First-principles data

ErI3 (C2/m) by r²SCAN+rVV10 → average electron effective mass 0.78 m0
SrPdPt2O6 (Cmmm) by DFT-r2SCAN → average electron effective mass 2.40 m0
TlCuTc2O8 (C2/m) by DFT-r2SCAN → average electron effective mass 1.50 m0
RbKPbO3 (C2/c) by DFT-r2SCAN → average electron effective mass 0.53 m0
BaCaFeSe3 (Cmcm) by r²SCAN+rVV10 → average electron effective mass 6.70 m0
RbIn5Br6 (C2/m) by r²SCAN+rVV10 → average electron effective mass 0.41 m0
CaSnP4O12 (C2/c) by DFT-r2SCAN → average electron effective mass 2.90 m0
Ag2NiMnO4 (P2/m) by r²SCAN+U → average electron effective mass 1.10 m0
Y2SiI2 (P-3m1) by r²SCAN+rVV10 → average electron effective mass 0.32 m0
Li2SrPuBr8 (P-1) by r²SCAN+rVV10 → average electron effective mass 50.00 m0
CaBi4O9 (P2/c) by DFT-r2SCAN → average electron effective mass 1.20 m0
Rb2GeO3 (P21/c) by DFT-r2SCAN → average electron effective mass 0.44 m0
SrBiO2Br (Cmcm) by DFT-r2SCAN → average electron effective mass 0.64 m0
C2H8N4O6Zn (P-1) by r²SCAN+rVV10 → average electron effective mass 13.00 m0
BaCeW2N6 (Amm2) by DFT-r2SCAN → average electron effective mass 0.27 m0
NaLiZnF4 (Cmcm) by DFT-r2SCAN → average electron effective mass 0.64 m0
Fr2Te5 (C2/m) by r²SCAN+rVV10 → average electron effective mass 0.33 m0
NiSbO2Cl (P2_1/m) by r²SCAN+U+rVV10 → average electron effective mass 8.20 m0
LaAg2F11 (Ibam) by DFT-r2SCAN → average electron effective mass 5.80 m0
Ca4Ta2O9 (Pbcn) by DFT-r2SCAN → average electron effective mass 4.70 m0
C8H14ClGaN6S2 (P-1) by r²SCAN+rVV10 → average electron effective mass 4.10 m0
SrTaO2N (Ama2) by DFT-r2SCAN → average electron effective mass 0.52 m0
VOF (Pmn2_1) by r²SCAN+U → average electron effective mass 4.30 m0
K2SrOsO5 (Immm) by DFT-r2SCAN → average electron effective mass 1.20 m0